Calculated properties

With B2GP-PLYP-D3(BJ)//ωB97X-D3(BJ), we obtain for the gas-phase dissociative electron attachment e⁻ + Rh(hfac)(C2H4)2 → Rh(C2H4)2⁻ + hfac (hfac: hexafluoroacetylacetonato) (remark: not checked against measurements) a thermochemical onset at 0 K of 3.08 eV.